Calculations on a Zn atom (bonded to 5 O; 3.82 Å from the defect) at interstitial H (charge +1; as a hydroxyl; nearest metals Zn at 2.4 Å, Ga at 2.6 Å, Ga at 2.6 Å, In at 3.1 Å and Zn at 3.2 Å) in low-density amorphous InGaZnO₄ (5.53 g/cm³) with LAK on r2SCAN geometries (remark: such values missed their lab check; a learned potential made the glass) yield a ⁶⁷Zn C_Q of -20.7 MHz.
With LAK on r2SCAN geometries, we obtain for a Zn atom (bonded to 4 O; 2.55 Å from the defect) at interstitial H (charge -1; as a hydroxyl; nearest metals Ga at 2.4 Å, Zn at 2.5 Å, In at 3.1 Å, Ga at 3.4 Å and Zn at 3.7 Å) in a-In–Ga–Zn–O with cation ratio In:Ga:Zn = 1:3:2 (remark: such values missed their lab check; a learned potential made the glass; it may ionize in a larger cell; metals trap two of the electrons, and in HSE06 such forms are almost never as stable as charge +1) a ⁶⁷Zn C_Q of 16.8 MHz.